Q: What does DFT-r2SCAN give for the C-O pair, with C interstitial and O substituting off-center for Ir, in Ir (Fm-3m) (108-site supercell)?
A: The C-O distance (in the most stable configuration found) is 1.30 Å.

Q: What does B2GP-PLYP-D3(BJ)//ωB97X-D3(BJ) give for the gas-phase dissociative ionization e⁻ + V(NEtMe)2 → V(NEtMe)⁺ (rearranged) + NEtMe + 2 e⁻ (remark: not checked against measurements)?
A: The thermochemical threshold energy at 0 K is 9.07 eV.

Task: estimate the rev-vdW-DF2 result for the reaction Mo(Cp)* → Mo* + (Cp)* on Mo(110) (remark: this method puts whole depositions too far uphill).
Answer: reaction energy (each species adsorbed separately) -0.03 eV

Task: estimate the PBE0-D3(BJ)//ωB97X-D3(BJ) result for the formation of W(SiH3)(OH)Cl4 from WOCl4 and SiH4 via gas-phase addition (remark: not checked against measurements).
Answer: activation enthalpy at 298 K (from separated reactants, singlet path) 182.3 kJ/mol

Q: What does rev-vdW-DF2 give for 6-atom silver cluster on the (111) surface of silicon, each top Si atom capped by one H (lowest form found, unreacted with the surface) (remark: the same calculation in r2SCAN+rVV10 missed its lab check; a larger cell may hold a lower, longer shape; rests on an intact structure that is metastable against reacting with the surface)?
A: The binding energy per atom against isolated adatoms (positive if bound) is 1.16 eV, the energy to detach one atom as an isolated adatom is 1.88 eV, the energy per atom relative to the bulk metal is 1.14 eV, the binding energy per atom against free atoms (positive if bound) is 1.63 eV, the energy to split into adsorbed clusters of 4 and 2 atoms is 1.71 eV and the energy to split into adsorbed clusters of 3 and 3 atoms is 2.26 eV.

Task: estimate the DFT-HSE06 result for an O atom (bonded to 2 Hf at 2.05 Å and 1 Zr at 2.15 Å; 1.4 Å into the amorphous Hf0.5Zr0.5O2 from the interface) in a stack of bilayer of a-Hf0.5Zr0.5O2 on top of a-SiO2 (remark: one small model of the interface).
Answer: intrinsic-atomic-orbital (IAO) charge of O (ground state) -0.78 e

Task: estimate the DFT-PBEsol result for anatase-type TiO2 containing 2 oxygen vacancies and 4 Ti-site Y for every 8 formula units (lowest arrangement found, stress-free, space group C2/c, the ideal anatase cell's axes a ≤ b) (remark: the same calculation in r2SCAN+rVV10 missed its lab check; the anatase cell is probably only metastable; the anatase cell is partly reconstructed).
Answer: soft-mode frequency along a 319 cm-1, soft-mode frequency along b 112 cm-1, soft-mode frequency along c 112 cm-1, soft-mode share of the ionic permittivity along a 0.28, soft-mode share of the ionic permittivity along b 0.28 and soft-mode share of the ionic permittivity along c 0.28

Task: estimate the PBEsol ΔSCF on r2SCAN+rVV10 geometries result for a Si atom (in C3H9Si; bonded to 3 C, and to O of the surface) of the adsorbed product of the step O-H* + SiMe3(NMe2) → O-SiMe3* + HNMe2 on α-quartz SiO2(10-10) with 7.6 vicinal silanols per nm² (coverage 0.76 per nm²) (remark: its lab check passed, but had no case like this; the product may have lower forms).
Answer: core-level Si 2p3/2 binding energy (from the vacuum level of the adsorbate-free surface, calibrated to one measured line) 106.48 eV and core-level Si 2p3/2 binding-energy shift (relative to the substrate's own line) -2.05 eV

Q: What does HISS give for Br on O's site in monoclinic HfO2 (P21/c) (on the O site with 3 Hf neighbours at a mean 2.08 Å, net spin 0 μB at charge +1 and 1 μB at charge 0) (remark: from an extrapolated curve; such barriers missed their lab check, and real ones can be far lower)?
A: The classical capture barrier from the configuration-coordinate curves (electron capture at charge +1) is 0.02 eV and the Marcus capture barrier (electron capture at charge +1) is 0.03 eV.

Q: What does ωB97M-V//PBE0-D3(BJ) give for the gas-phase reaction ZnH(OEt) → Zn + EtOH (remark: not checked against measurements)?
A: The reaction enthalpy at 298 K is 23.5 kJ/mol, the Gibbs energy of reaction at 298 K and 1 bar is -7 kJ/mol, the Gibbs energy of reaction at 500 K and 1 bar is -28 kJ/mol and the Gibbs energy of reaction at 700 K and 1 bar is -50 kJ/mol.

Task: estimate the DFT-r2SCAN result for Ru on Zr's site in ZrN (Fm-3m) (remark: not checked against measurements).
Answer: solution energy (against bulk Ru and bulk Zr) 4.79 eV

Q: What does r2SCAN+rVV10//rev-vdW-DF2 give for solid Zn2(C8H18NO)2(Et)2 (C8H18NO has SMILES CC(CN(C)C)C(C)(C)[O-]) (molecular crystal, space group P21/c, 2 formula units per primitive cell) (remark: the same calculation in rev-vdW-DF2 missed its lab check on differences between like compounds; melting and decomposition are ignored)?
A: The log10 of the vapor pressure in Pa (25 °C) is -6.4, the log10 of the vapor pressure in Pa (125 °C) is -0.3, the log10 of the vapor pressure in Pa (175 °C) is 1.7, the log10 of the vapor pressure in Pa (225 °C) is 3.4 and the sublimation temperature at a vapor pressure of 1 Torr is 459 K.

Task: estimate the HSE06 + Boltzmann transport with a constant relaxation time result for Au3In (Pmmn) (r2SCAN structure, axes a < c < b) (remark: the same calculation in r2SCAN missed its lab check on Hall coefficients for a constant mean free path; the mean Hall coefficient's sign depends on the scattering that is assumed).
Answer: ordinary weak-field Hall coefficient at 295 K (negative if electron-like) (field along a) -0.075 ×10⁻¹⁰ m³/C, ordinary weak-field Hall coefficient at 295 K (negative if electron-like) (field along b) 0.012 ×10⁻¹⁰ m³/C, ordinary weak-field Hall coefficient at 295 K (negative if electron-like) (field along c) 0.218 ×10⁻¹⁰ m³/C and ordinary weak-field Hall coefficient at 295 K (negative if electron-like) (averaged over directions) 0.051 ×10⁻¹⁰ m³/C

Q: What does ωB97M-V//ωB97X-D3(BJ) give for the gas-phase ion-pair dissociation e⁻ + SiF2(NH2)2 → SiF(NH2)2⁺ + F⁻ + e⁻ (remark: not checked against measurements)?
A: The thermochemical threshold energy at 0 K is 9.98 eV.

Q: What does DFT-r2SCAN give for La2H5 (I41/amd) (r2SCAN structure)?
A: The ballistic conductance per area (across the (001) plane) is 0.229 ×10¹⁵ S/m², the ballistic conductance per area (across the (100) plane) is 0.157 ×10¹⁵ S/m², the ballistic conductance per area (across the (110) plane) is 0.147 ×10¹⁵ S/m², the ballistic conductance per area (across the (101) plane) is 0.185 ×10¹⁵ S/m² and the ballistic conductance per area (across the (111) plane) is 0.169 ×10¹⁵ S/m².

Q: What does HISS give for oxygen interstitial close to the amorphous HfO2/amorphous In3GaZn2O8 interface (1.0 Å into the amorphous HfO2 from interface 1, bonded to 1 In + 2 O at charge +2, bonded to 1 Hf + 1 In + 1 Zn at charge -2) (remark: one site in one model; the same calculation in HSE06 missed its lab check)?
A: The effective correlation energy U (charge +1) is 1.79 eV, the effective correlation energy U (charge 0) is 1.00 eV and the effective correlation energy U (charge -1) is -0.91 eV.

Task: estimate the r2SCAN with semicore states result for an O atom (bonded to 1 In, 1 Ga and 2 Zn at 2.01 to 2.29 Å) in amorphous multicomponent oxide with In, Ga and Zn cations in a mole ratio of 3:1:2 (defect-free, quenched sample 1) (remark: such values missed their lab check; a learned potential made the glass).
Answer: quadrupole coupling C_Q of ¹⁷O 2.04 MHz

Q: What does PBEsol + non-self-consistent spin-orbit coupling on rescaled r2SCAN geometries give for a freestanding [111]-oriented nanowire, 0.98 nm in diameter, of Ta (Im-3m) (12 atoms per repeat, 300 K, current along the wire) (remark: not checked against measurements; functionals differ widely on its moments)?
A: The ballistic conductance (Fermi level shifted by -0.2 eV) is 7.70 G₀, the ballistic conductance (Fermi level shifted by -0.1 eV) is 9.73 G₀, the ballistic conductance (Fermi level shifted by +0.1 eV) is 10.1 G₀ and the ballistic conductance (Fermi level shifted by +0.2 eV) is 8.50 G₀.

Q: What does transition-state theory on r2SCAN+rVV10 give for the reaction HfCp(NMe2)3 → Hf(C5H5)(NMe2)2* + NMe2* (HfCp(NMe2)3 = (cyclopentadienyl)tris(dimethylamido)hafnium) at a full inhibitor layer of aniline (bound by aniline → C6H6N* + ½ H2; 1.9 per nm²) on bare Ru(0001) (1.57 nm² cell, gas at 10 Pa) (remark: not checked against measurements; an unconfirmed saddle; with estimated vibrations)?
A: The log10 of the prefactor of the reaction from the adsorbed state in s⁻¹ (250 °C) is 8.4 and the log10 of the rate constant of the reaction from the adsorbed state in s⁻¹ (250 °C) is -12.3.

Q: What does DFT-HSE06 give for Hf0.5Zr0.5O2:(Gd,Nb) in the polar Pca2₁ phase, on 12.5% and 12.5% of cation sites respectively (stress-free, one quasi-random Hf12Zr12Gd4Nb4O64 cell, single domain, axis 1 the long one and 3 along the polarization as counted from fluorite) (remark: not checked against measurements)?
A: The piezoelectric constant e33 is -2.39 C/m², the piezoelectric constant e31 is -3.82 C/m², the piezoelectric constant e32 is -2.56 C/m², the piezoelectric constant e15 is -0.56 C/m² and the piezoelectric constant e24 is 0.65 C/m².

Task: estimate the HSE06 (partly with r2SCAN force constants) + T-matrix and Boltzmann transport result for interstitial F in wurtzite GaN (P63mc) (charge -1, no free-carrier scattering, 1e20 defects/cm³, averaged over directions) (remark: the same calculation in r2SCAN missed its lab check on dopants that give free carriers; the defect's scattering is probably a little low).
Answer: lattice thermal conductivity at 300 K (with only the defect's force-constant change, as if it had no mass) 171 W/(m K)

Task: estimate the PBE0-D3(BJ)//ωB97X-D3(BJ) result for the gas-phase dissociative ionization e⁻ + MoEtCl3 → MoEtCl2 + Cl⁺ + 2 e⁻ (remark: not checked against measurements).
Answer: thermochemical threshold energy at 0 K 16.75 eV

Q: What does DFT-r2SCAN give for an O atom (bonded to 4 Zn; 2.81 Å from the defect) at interstitial H (charge +1; as a hydroxyl; nearest metals Zn at 2.5 Å, Zn at 2.5 Å, Zn at 2.5 Å, Zn at 2.9 Å and Ga at 2.9 Å) in amorphous Ga-Zn mixed oxide with a molar Ga-to-Zn ratio of 1:2 (remark: not checked against measurements; a learned potential made the glass; without the cell's charged background, about 0.2 eV higher per unit of positive charge; with the core hole its sign may differ)?
A: The initial-state O 1s binding-energy shift (relative to its element's mean in the defect-free film) is 0.28 eV and the initial-state O 1s binding-energy shift (relative to the same atom without the defect) is 0.09 eV.

Task: estimate the r2SCAN + one-dimensional multiphonon theory with HSE06 coupling result for an O vacancy defect in InGaZnO4 (P2/m) (with its cations ordered, on the O site with 3 In + 1 Zn neighbours at a mean 2.12 Å, net spin 0 μB at charge +2 and 1 μB at charge +1, in a metastable form at charge +2) (remark: one charge is never the lowest (negative U); from an extrapolated curve; near or past the s-wave limit, so it only shows fast capture; such values missed their lab check badly, and real capture can be far faster).
Answer: direct multiphonon capture cross-section at 300 K (electron capture at charge +2) 1.2e-13 cm²

Task: estimate the rev-vdW-DF2//r2SCAN+rVV10 result for the reaction MoO2Cl2 → MoOCl2* + O* on bare CoSi2(111) with the surface stacking sequence Si/Co/Si (1.10 nm² cell) (remark: not checked against measurements; other bonds change too).
Answer: reaction energy (from the separated reactants to the adsorbed products) -2.23 eV

Q: What does rev-vdW-DF2//r2SCAN+rVV10 give for the etch step *Zr + *OH + HF(g) + HF(g) → *Zr-F + HF(g) + H2O(g) (HF turning OH into H2O, with a second HF as the proton's relay) on OH-covered m-ZrO2(-111) with 4.5 nm⁻² bridge-bonded OH (1.33 nm² cell) (remark: not checked against measurements; no saddle was found; the barrier from the intact adsorbed state is unknown)?
A: The overall barrier (largest rise from any state to a later one, desorption included) is 1.77 eV.

Q: What does PBE0-D3(BJ)//ωB97X-D3(BJ) give for the gas-phase dissociative ionization e⁻ + MoMe(CO)3 → Mo(CO)3⁺ + CH3 + 2 e⁻ (remark: not checked against measurements)?
A: The thermochemical threshold energy at 0 K is 9.74 eV.

Task: estimate the BEEF-vdW on rescaled rev-vdW-DF2 geometries result for Ru in place of one Ta atom 1.3 Å below the Al-terminated Al3Ta(110) surface (remark: the same calculation in rev-vdW-DF2 missed its lab check on pure metals).
Answer: substitution energy (Ru taken from solid Ru, Ta returned to solid Ta) 0.01 eV and segregation energy (from the like site 4.0 Å deep, negative if this site is favored) 0.08 eV

Task: estimate the DFT-r2SCAN result for an In atom (with a share of the trapped electrons; neighbours O at 2.13, 2.14 and 2.19 Å; nearest metal In at 3.00 Å; 2.39 Å from the defect) at interstitial H (charge -1; as a hydroxyl; nearest metals In at 2.4 Å, In at 2.5 Å, In at 2.6 Å, In at 2.7 Å and In at 2.9 Å) in amorphous In-Ga-Zn oxide (In:Ga:Zn = 10:1:1) (remark: not checked against measurements; a learned potential made the glass; the structure isn't a minimum in HSE06; it may ionize in a larger cell; metals trap two of the electrons, and in HSE06 such forms are almost never as stable as charge +1; includes a lasting rearrangement of the glass; without the cell's charged background, about 0.2 eV higher per unit of positive charge; with the core hole its sign may differ).
Answer: initial-state In 1s binding-energy shift (relative to its element's mean in the defect-free film) 0.42 eV and initial-state In 1s binding-energy shift (relative to the same atom without the defect) 0.25 eV

Task: estimate the scalar-relativistic MP2 result for a single gas-phase pair of neutral Cl and Cs atoms (lowest electronic state found, spin-unrestricted) (remark: unlike r2SCAN's).
Answer: net number of unpaired spins (1.3 Å apart) 0.00

Q: What does DLPNO-CCSD(T)/CBS//B3LYP-D4 plus ωB97M-V/SMD solvation with no outer waters give for the aqueous equilibrium [Hf(OH)4(H2O)2] + C6H6O2 ⇌ [Hf(C6H4O2)(OH)2(H2O)2] + 2 H2O (ligand, in any protonation state: catecholate) (remark: not checked against measurements, and ωB97M-V/SMD's mean absolute error on binding constants is 8.1 log units)?
A: The log10 of the equilibrium constant at 25 °C is 6.8.

Task: estimate the LC-ωPBE-D3(BJ)/SMD//B3LYP-D4 result for the aqueous cleavage of the Y-O bond of Y(OH)2(H2O)-OY(OH)2(H2O) (a cluster model of Y2O3) by H3PO4 (3 further explicit waters, etchant at 1 mol/L, a path on which the metal first binds the new group) (remark: this method missed its lab check; includes the metal's uptake of water; the metal may hold too few waters; forms with a further bridge, which can be much lower, were left out).
Answer: Gibbs energy of the reactant complex relative to the separated reactants (25 °C) -114.9 kJ/mol, Gibbs energy of the first intermediate relative to the separated reactants (with the bond whole and a new group other than water on the metal, 25 °C) -138.7 kJ/mol, Gibbs energy of the second intermediate relative to the separated reactants (with the bond whole and a new group other than water on the metal, 25 °C) -147.3 kJ/mol, Gibbs energy of the third transition state relative to the separated reactants (Y-O forms, 25 °C) -129.1 kJ/mol, Gibbs energy of the third intermediate relative to the separated reactants (with the bond whole and a new group other than water on the metal, 25 °C) -134.7 kJ/mol and Gibbs energy of the fourth transition state relative to the separated reactants (H transfer, 25 °C) -134.6 kJ/mol